Calculations on a neutral Cl monovacancy (V_Cl) in a sheet of AgBrCl (calculated in a cell of 36 atoms) with HSE06 (remark: doubtful: the run may have ended in a false, metastable or unconverged electronic or spin state) yield a WF of 6.89 eV.
Calculations on Sn substituting for In (Sn_In) (6-fold site) in Ni2AgIn (space group P-3m1, #164) (sublattice concentration 1/9) with HSE06 yield an average DOS within approximately ±0.4 eV of the Fermi level of 0.407 states/eV per atom.
Calculations on Ni substituting for Ta (Ni_Ta) in ferroelectric lithium tantalate (sublattice concentration 1/8) with r2SCAN yield a length of lattice vector a of 5.107 Å, a c of 13.65 Å, an average distance from the impurity site to the 6 nearest atoms of 1.901 Å and a volume change per atom of -2.204 %.
Calculations on the (100) surface of Ti2Zn5Si (space group Pbam, #55) (film thickness 13.7 Å) with r2SCAN yield an average DOS within approximately ±0.2 eV of the Fermi level of 0.520 states/eV per atom.
Calculations on Sr4CaCdN2Bi2 (space group P4/mmm, #123) with r2SCAN yield a cell volume per atom of 26.2 Å³/atom.
With LDA, we obtain for the (11-20) surface of calcium metagermanate (CaGeO3) (space group R-3, #148) (film thickness 7.7 Å) an ionisation energy of 5.98 eV.
With r2SCAN, we obtain for Ni8P (space group I4/mmm, #139) (remark: doubtful) a formation energy from the elements of -0.10 eV per atom.
With PBEsol, we obtain for Hg substituting for Zn (Hg_Zn) in ordered Mg0.75Zn0.25Pt (space group C2/m, #12) (sublattice concentration 1/4) a substitution energy E_sub of 1.02 eV.